| Formula | Space group | System | Method | Remark | Result |
|---|---|---|---|---|---|
| Ge2 Mn2 Yb1 | I4/mmm | - | DFT (r2SCAN) | 4f moments left out | net magnetic moment 1.0 μB/atom |
| ordered GeSe₀.₅Te₀.₅ | Cm | (010) surface, t_film = 4.0 Å | hybrid DFT (HSE06) | - | calculated band gap 1.4 eV |